First-principles data

We ran MACE-MPA-0 (machine-learned potential) on Hf2Ni2SiGe (P-4m2) and found that its excess enthalpy over a mechanical mixture of F-43m HfNiSi and F-43m HfNiGe is 1.617 meV/atom.